Calculated properties

| crystal | theory | remark | result |
|---|---|---|---|
| WSe2, doped with 10^20.3 cm⁻³ Nb, grown at 950 °C with anion share 0.7 | HSE06 defect energies in mass action | an upper limit | log₁₀(compensating charge density/cm⁻³) 12 |
| WS2, doped with 10^17 cm⁻³ Nb, grown at 900 °C with anion share 0.7 | Our DFT code (r2SCAN) | an upper limit | log₁₀(compensating charge density/cm⁻³) 12 |
| Ge, doped with 10^20.35 cm⁻³ Ga, grown at 450 °C with 10^−3.5 bar of hydrogen | Our DFT code (r2SCAN) | an upper limit | log₁₀(compensating charge density/cm⁻³) 12 |
| Si, doped with 10^19.63 cm⁻³ Ga, grown at 900 °C | Our DFT code (r2SCAN) | an upper limit | log₁₀(compensating charge density/cm⁻³) 12 |
| 10^17.7 cm⁻³ Al-doped 4H-SiC from growth at 1400 °C and anion share 1 | HSE06 defect energies in mass action | an upper limit | log₁₀(compensating charge density/cm⁻³) 12 |
| 575 °C-annealed BAs with a BP content of 10% and beryllium doping of 10^18.75 cm⁻³ (growth conditions: 900 °C, anion share 0.5, 10^−3 bar hydrogen) | VASP (PBEsol with hybrid band edges) | an upper limit | log₁₀(compensating charge density/cm⁻³) 12 |
| carbon-doped GaAs with a dopant concentration of 10^16.4 cm⁻³, annealed at 400 °C after growth at 600 °C, an anion share of 0.38 and a hydrogen pressure of 10^−1 bar | VASP (PBEsol) | an upper limit | log₁₀(compensating charge density/cm⁻³) 12 |
| 4H-SiC crystal grown in hydrogen (10^−1 bar, 1500 °C, anion share 0.9) with Al incorporated at 10^17.8 cm⁻³ and then heat-treated at 1200 °C | VASP (PBEsol) | hydrogen from H2 or its compound with the anion, whichever gives it the lower chemical potential; an upper limit | log₁₀(compensating charge density/cm⁻³) 12 |
| GaSb, doped with 10^18.85 cm⁻³ Be, grown at 550 °C with anion share 0.5 | HSE (33% exact exchange) defect energies in mass action | an upper limit | log₁₀(compensating charge density/cm⁻³) 12 |
| crystal of CdTe grown at anion share 0.6 and a temperature of 700 °C, with phosphorus doping of 10^16.5 per cm³ | HSE (33% exact exchange) defect energies in mass action | an upper limit | log₁₀(compensating charge density/cm⁻³) 12 |
| crystal of GaAs grown at anion share 0.6 and a temperature of 600 °C, with beryllium doping of 10^17.8 per cm³ | HSE (33% exact exchange) defect energies in mass action | an upper limit | log₁₀(compensating charge density/cm⁻³) 12 |
| boron-doped diamond (C) with [B] = 10^19.9 cm⁻³ grown at 1700 °C | Our DFT code (r2SCAN) | an upper limit | log₁₀(compensating charge density/cm⁻³) 12 |
| boron-doped silicon with a dopant concentration of 10^19.1 cm⁻³, grown at 1000 °C under a hydrogen partial pressure of 10^−2.5 bar and subsequently annealed at 400 °C | Our DFT code (r2SCAN) | an upper limit | log₁₀(compensating charge density/cm⁻³) 12 |
| BAs grown in a hydrogen ambient (10^−1 bar, 900 °C, anion share 0) with Be at a doping level of 10^18.83 cm⁻³ and given a post-growth anneal at 600 °C | VASP (PBEsol) | an upper limit | log₁₀(compensating charge density/cm⁻³) 12 |
| crystal of ZnTe grown at anion share 1 and a temperature of 600 °C, with copper doping of 10^17.25 per cm³ | VASP (PBEsol) | an upper limit | log₁₀(compensating charge density/cm⁻³) 12 |
| GaAs grown at 400 °C with anion share 0.55, incorporating 20% GaSb and 10^18.16 beryllium atoms per cm³ | Our DFT code (r2SCAN) | an upper limit | log₁₀(compensating charge density/cm⁻³) 12 |
| BAs, doped with 10^18.8 cm⁻³ Be, grown at 900 °C with anion share 0.5 and 10^−3 bar of hydrogen, annealed at 575 °C | Our DFT code (r2SCAN) | an upper limit | log₁₀(compensating charge density/cm⁻³) 12 |
| crystal of SnSe grown at anion share 1 and a temperature of 400 °C, with lithium doping of 10^17.5 per cm³ | VASP (PBEsol) | an upper limit | log₁₀(compensating charge density/cm⁻³) 12 |
| CuGaO₂–22% CuScO₂ solid solution with 10^20.46 cm⁻³ Mg doping, grown at 630 °C (Cu share 1, anion share 0.66) | VASP (PBEsol) | - | log₁₀(compensating charge density/cm⁻³) 15.42 |
| crystal of Cu₂O grown at anion share 0 and a temperature of 900 °C, with calcium doping of 10^17 per cm³ | VASP (PBEsol with hybrid band edges) | - | log₁₀(compensating charge density/cm⁻³) 18.88 |
| Ge:Al (N_Al = 10^16.1 cm⁻³, T_growth = 580 °C) | Our DFT code (r2SCAN) | an upper limit | log₁₀(compensating charge density/cm⁻³) 12 |
| gallium-doped Si–45% Ge alloy grown at 600 °C with a dopant concentration of 10^20 cm⁻³ | HSE (25% exact exchange in Si, 33% in Ge) defect energies with mass action | an upper limit | log₁₀(compensating charge density/cm⁻³) 12 |
| crystal of ZnTe grown at anion share 0.3 and a temperature of 600 °C, with phosphorus doping of 10^19.42 per cm³ | Our DFT code (r2SCAN) | an upper limit | log₁₀(compensating charge density/cm⁻³) 12 |
| crystal of CuI grown at anion share 0.8 and a temperature of 150 °C, with lithium doping of 10^16 per cm³ | HSE (33% exact exchange) defect energies in mass action | an upper limit | log₁₀(compensating charge density/cm⁻³) 12 |
| crystal of GaAs grown at anion share 0.7 and a temperature of 400 °C, with zinc doping of 10^18.4 per cm³ | VASP (PBEsol) | an upper limit | log₁₀(compensating charge density/cm⁻³) 12 |
| boron-doped Si–40% Ge alloy grown at 475 °C with a dopant concentration of 10^20 cm⁻³ | VASP (PBEsol with hybrid band edges) | an upper limit | log₁₀(compensating charge density/cm⁻³) 12 |
| (Mg, Ag)-codoped CuAlO₂ (10^20.3 and 10^16 cm⁻³, respectively) grown with copper share 0.9 and anion share 1 at 1000 °C | VASP (PBEsol with hybrid band edges) | - | log₁₀(compensating charge density/cm⁻³) 18.48; μ − μ_sat 0.0283 eV |
| SnO, doped with 10^17.5 cm⁻³ Na, grown at 400 °C with anion share 1 | VASP (PBEsol with hybrid band edges) | an upper limit | log₁₀(compensating charge density/cm⁻³) 12 |
| Si, doped with 10^20.7 cm⁻³ B, grown at 900 °C with 10^−2.5 bar of hydrogen, annealed at 400 °C | Our DFT code (r2SCAN) | an upper limit | log₁₀(compensating charge density/cm⁻³) 12 |
| sodium-doped CuAlS₂ with a dopant concentration of 10^18.8 cm⁻³, grown at 700 °C with anion and copper shares of 1 and 0.5 respectively | HSE (33% exact exchange) defect energies with mass action | - | log₁₀(compensating charge density/cm⁻³) 15.91; μ − μ_sat 0.0552 eV |
| crystal of MoS₂ grown at anion share 0.9 and a temperature of 1100 °C, with tantalum doping of 10^20.5 per cm³ | HSE06 defect energies with mass action | an upper limit | log₁₀(compensating charge density/cm⁻³) 12 |
| SnO, doped with 10^15.8 cm⁻³ Tl, grown at 400 °C with anion share 1 and 10^−2.5 bar of hydrogen, annealed at 275 °C | VASP (PBEsol with hybrid band edges) | hydrogen from H2 or its compound with the anion, whichever gives it the lower chemical potential; an upper limit | log₁₀(compensating charge density/cm⁻³) 12 |